A C atom (in C12H33HfN4; bonded to 3 H and C; C-C 1.53 Å; one of 3 alike) of reacted Hf(NEtMe)4 (turned into C12H33HfN4 (with H from the slab, on O)) on alpha-quartz SiO$_2$(0001) bearing 9.7 geminal silanol groups per square nanometer (areal coverage of 0.70 per square nanometer) was studied in PBEsol ΔSCF on r2SCAN+rVV10 geometries (remark: not checked against measurements; other products may be lower), where its C 1s photoelectron peak shift on the binding-energy scale, taking C bonded to 3 H and one C in vapor-phase TEMAH as zero equals -0.07 eV.